DFT results

| Formula | Case | Functional | Ground-state spin multiplicity |
|---|---|---|---|
| gaseous Ni(N(CH3)2)(acac) | acac: acetylacetonate | ωB97M-V//ωB97X-D3(BJ) | 3 |